DFT results

| Compound | Space group | Case | Method | Remark | Result |
|---|---|---|---|---|---|
| 4H-SiC | P63mc | Cu on Si's site, 4H polytype, charge -2, spin 1/2, on the hexagonal site of Si, about Cs symmetry, nucleus: C with 4 Si at 1.88 to 1.90 Å, 4.76 Å from the atom with the most spin, mean of 4 alike | r2SCAN on HSE06 geometries | - | site spin magnetisation (Voronoi-cell integration) 0.009 electrons |
| monoclinic HfO2 | - | Na_{Hf}, charge -2, spin 1/2, about C1 symmetry, nucleus: Hf with 7 O at 2.05 to 2.23 Å, 3.16 Å from the atom with the most spin | PBEsol on HSE06 geometries | this charge is never the stable one | site spin magnetisation (Voronoi-cell integration) -0.002 electrons |
| Si | - | Ge_{Si}–Si_{i} complex, charge +1, spin 1/2, about Cs symmetry, nucleus: Si with 3 Si at 2.37 to 2.39 Å and 1 Ge at 2.42 Å, 2.8 Å from the atom with the most spin | HSE06 | this charge is never the stable one | site spin magnetisation (Voronoi-cell integration) 0.013 electrons; spin-up minus spin-down s occupation in the atom's PAW sphere 0.009 electrons; PAW-sphere p spin population of the atom -0.001 electrons; d-projected spin magnetization within the atom's PAW sphere 0.001 electrons |
| β-Ga2O3 | C2/m | Cr on Ga's site, charge +1, spin 1, on the Ga site with 6 O at a mean 2.00 Å, about Cs symmetry, nucleus: Cr with 6 O at 1.85 to 2.02 Å, part of the defect and with the most spin | r2SCAN on HSE06 geometries | - | site spin magnetisation (Voronoi-cell integration) 2.017 electrons |